| Compound | Space group | Case | Method | Remark | Substitution energy [eV] |
|---|---|---|---|---|---|
| orthorhombic platinum silicide | Pnma | Li incorporated on the Pt sublattice, substituted fraction x = 1/16 | r2SCAN+SOC | doubtful: it includes the strain energy of another functional's geometry | 0.94 |
| Zn4As2Se | Cmcm | Ge incorporated on the As sublattice (6-fold site), substituted fraction x = 1/8 | PBEsol | - | 1.10 |